Calculated properties

[r2SCAN] Co2Al (P-3m1), (11-20) surface: surface energy per unit area = 2.3 J/m^2
[r2SCAN] C15 GdNi2, (1 0 0) surface plane: surface energy per unit area = 1.5 J/m^2
[r2SCAN] tetragonal K3Nb(O2)4 (I-42m, No. 121), (3 1 2) surface plane (remark: may be polar): surface energy per unit area = 0.6 J/m^2
[r2SCAN] MAX-phase V2GaC, (10-11) surface plane: surface energy per unit area = 2.3 J/m^2
[r2SCAN] orthorhombic Hf3ZnN (Cmcm, No. 63), (1 3 0) surface plane: surface energy per unit area = 1.9 J/m^2
[r2SCAN] cubic Ni3In7 (Im-3m, No. 229), (3 3 2) surface plane, no spin: surface energy per unit area = 1.0 J/m^2
[r2SCAN] rhombohedral ErBiO3 (R3c, No. 161), (10-10) surface plane: surface energy per unit area = 1.0 J/m^2
[r2SCAN] BeO (Fm-3m), (331) surface (remark: may be polar): surface energy per unit area = 1.9 J/m^2
[r2SCAN] hexagonal WCo3 (P-6m2, No. 187), (11-20) surface plane: surface energy per unit area = 2.2 J/m^2
[r²SCAN+rVV10] monoclinic Tb5AsSe5 (C2/m, No. 12), (1 0 1) surface plane: surface energy per unit area = 0.8 J/m^2
[r²SCAN+D4] trigonal AlGeTe3 (P-31m, No. 162), (0001) surface plane: surface energy per unit area = 0.1 J/m^2
[r2SCAN] cubic RhTe2 (Pa-3, No. 205), (1 0 0) surface plane: surface energy per unit area = 0.4 J/m^2